an O vacancy with added H near the interface of amorphous Al2O3 on amorphous InGaZnO4 (1.5 Å into the amorphous InGaZnO4 from interface 1) was studied in DFT-HSE06 (remark: one site in one model; a nearby site is lower; a lower state of another sort isn't counted; a lower structure may be missing; the passivant doesn't stay bonded at the defect; includes a wider rearrangement of the stack; not checked against measurements), where its binding energy (positive if bound) relative to interstitial H 4.7 Å into the amorphous InGaZnO4 (Fermi level at the VBM of amorphous InGaZnO4) equals -0.15 eV, its binding energy (positive if bound) relative to interstitial H 4.7 Å into the amorphous InGaZnO4 (Fermi level at mid-gap of amorphous InGaZnO4) equals -0.15 eV and its binding energy (positive if bound) relative to interstitial H 4.7 Å into the amorphous InGaZnO4 (Fermi level at the CBM of amorphous InGaZnO4) equals -0.15 eV.
Within CCSD(T)//PBE0-D3(BJ), the gas-phase reaction SeCl(NEt2) → SeCl + NEt2 (remark: not checked against measurements) is found to have a bond dissociation enthalpy at 298 K of 232.8 kJ/mol.